Simulation summary

At the r2SCAN level, a neutral vacancy on the palladium sublattice (site 2 of 4) in In<sub>2</sub>Pd<sub>9</sub>Y in P4/mmm (24-atom cell) shows a density of states N(E) averaged over approximately E<sub>F</sub> ± 0.4 eV of 0.574 states/eV per atom.